Computed values

Formula & Symmetry & Functional & Result \\
\hline
RhZn2Al6 & P-62m, No. 189 & DFT-HSE06 & E_f -0.29 eV per atom \\
ZrSi2C3 & Imm2, No. 44 & PET-OMat-S (machine-learned potential) & B_0 176 GPa \\